Computed values

Within DFT-HSE06, the Ba<sub>3</sub>Lu<sub>2</sub>O<sub>6</sub> (1 0 1) surface (I4/mmm, tetragonal) (film 8.4 angstroms in thickness) is found to have a calculated minimum direct energy gap of 3.901 eV.
Within DFT-r2SCAN, CaZrNbVO<sub>8</sub> (I-4m2, tetragonal) is found to have a ρ of 4.200 g/cc, an average nearest-neighbor distance of 1.852 angstrom, an a of 7.093 angstrom, a lattice parameter c of 6.336 angstrom, a mean V–neighbor distance (4 nearest neighbors) of 1.712 angstrom and a mean Nb–neighbor distance (4 nearest neighbors) of 1.841 angstrom.
Within DFT-r2SCAN, FePtAu<sub>4</sub> (C2/m, monoclinic) is found to have a ρ of 17.45 g/cc, an average nearest-neighbor distance of 2.772 angstrom, an a of 12.43 angstrom, a lattice parameter b of 2.913 angstrom, a lattice parameter c of 5.608 angstrom and a lattice angle β of the conventional cell of 103.1 deg.
the Ca<sub>2</sub>In<sub>2</sub>Bi<sub>3</sub> (1 0 0) surface (C2/m, monoclinic) (film 8.1 angstroms in thickness) was studied in DFT-HSE06, where its workfunction equals 3.78 eV.
Within DFT-r2SCAN, a S atom occupying a Cl lattice site in Sr<sub>2</sub>CuO<sub>2</sub>Cl (R-3m, rhombohedral) (1 of 4 replaced) is found to have a cell spin magnetic moment of 1 μB.
the ZrPS (1 0 0) surface (P4/nmm, tetragonal) (film 8.9 angstroms in thickness) was studied in r²SCAN+SOC, where its workfunction equals 4.30 eV.
Within DFT-HSE06, a slab cut parallel to the (110) plane of NaBa<sub>2</sub>RuO<sub>6</sub> (t ≈ 12 Å, outermost O atoms replaced with S) (remark: doubtful) is found to have an EA of 4.88 eV.
the ordered In<sub>0.5</sub>Al<sub>0.5</sub>N (0 1 0) surface (Pna2<sub>1</sub>, orthorhombic) (film 13.3 angstroms in thickness) was studied in DFT-HSE06, where its average nearest-neighbor distance equals 1.921 angstrom, its vertical distance between the film's topmost and bottommost nuclei equals 11.87 angstrom and its minimum atomic pair distance r<sub>min</sub> equals 1.779 angstrom.
In<sub>2</sub>GaN<sub>3</sub> (P-3m1, trigonal) was studied in DFT-PBEsol, where its cell volume per atom equals 11.5 Å³/atom.
the AgSbSe<sub>3</sub> (1 0 0) surface (C2/m, monoclinic) (film 6.8 angstroms in thickness) was studied in DFT-PBEsol, where its surface energy per unit area equals 0.15 J/m².
the Ti<sub>2</sub>WMoC<sub>4</sub> (11-20) surface (R3m, rhombohedral) (film 6.1 angstroms in thickness) was studied in PET-OMat-S (machine-learned potential), where its surface energy per unit area equals 2.55 J/m².
Mn<sub>3</sub>TeO<sub>8</sub> (C2/m, monoclinic) was studied in DFT-r2SCAN (remark: not the ground state), where its a equals 9.298 angstrom, its lattice parameter b equals 5.865 angstrom and its lattice parameter c equals 4.650 angstrom.
A neutral Cu vacancy in ScTiCu4Al2 (P4/mmm) (32-atom cell) was studied in DFT-r2SCAN, where its D(E) averaged from about 0.4 eV below to about 0.4 eV above E<sub>F</sub> equals 0.343 states/eV per atom.
A neutral Bi antisite on the Te site (site 2 of 2) in Sc<sub>8</sub>Bi<sub>3</sub>AsTe<sub>4</sub> (R-3m, rhombohedral) (32 atoms/cell) was studied in BEEF-vdW, where its D(E) averaged from about 0.4 eV below to about 0.4 eV above E<sub>F</sub> equals 0.544 states/eV per atom.
Within DFT-HSE06, the neutral Ge vacancy (site 1 of 8) in ordered Sn<sub>0.375</sub>Si<sub>0.125</sub>Ge<sub>0.5</sub> (Cm, monoclinic) (48 atoms/cell) (remark: doubtful: a label or description may not fit the structure that was computed) is found to have a D(E) averaged from about 0.4 eV below to about 0.4 eV above E<sub>F</sub> of 0.131 states/eV per atom.
the anti-PbCl2-type Cs<sub>2</sub>S (0 0 1) surface (film 15.4 angstroms in thickness) was studied in HSE03, where its valence band maximum below the vacuum level equals 2.96 eV.
Within HSE06+D3, a nanosheet of Bi<sub>2</sub>Sb<sub>4</sub>S<sub>3</sub>Te<sub>6</sub> (Cm, monoclinic) (layer count 1) is found to have a calculated energy band gap of 0.95 eV.
HfSnPtS<sub>2</sub>Se<sub>4</sub> (Cm, monoclinic) was studied in HSE06+D3(BJ), where its calculated energy band gap equals 1.56 eV.
Within r²SCAN+D3(BJ)-ATM, TaTi<sub>2</sub>Sn<sub>2</sub>Se<sub>10</sub> (C2/m, monoclinic) is found to have a cell volume per atom of 24.3 Å³/atom.
SrLaAgSe3 (P21/m) was studied in DFT-HSE06, where its formation energy per atom equals -1.74 eV/atom.
The neutral S vacancy (site 4 of 7) in Pt<sub>3</sub>SnSeS<sub>7</sub> (Cm, monoclinic) (24 atoms/cell) was studied in HSE06+D3(BJ), where its calculated widest band gap in the vicinity of the Fermi level equals 0.576 eV and its calculated energy gap between occupied and unoccupied states equals 0.576 eV.
Cr substituting for Mg in AlB2-type MgB2 (P6/mmm) (1 in 8) was studied in DFT-HSE06, where its D(E) averaged from about 0.4 eV below to about 0.4 eV above E<sub>F</sub> equals 0.165 states/eV per atom, its spin polarization near E<sub>F</sub> equals -4.26 %, its cell spin magnetic moment equals 2.974 μB and its highest spin moment of any atom equals 2.867 μB.
The neutral Te vacancy (next to 3 Hf) in a sheet of Hf<sub>2</sub>PtSe<sub>4</sub>Te<sub>2</sub> (vs. pure elements, 27 atoms/cell) was studied in DFT-r2SCAN (remark: doubtful), where its formation energy E<sub>f</sub> equals 1.99 eV.
The (11-20) surface of CdInSbS (R3m) (4.4 Å film) was studied in HSEsol, where its calculated energy band gap equals 2.59 eV.